First-principles data

crystal; symmetry; method; remark; enthalpy of mixing ΔH_mix from the P4/ncc end members WS3 and MoS3 [meV atom⁻¹]
ordered Mo0.5W0.5S3; P4cc, No. 103; rev-vdW-DF2; doubtful: the cell and its end members may not have kept one structure; -0.288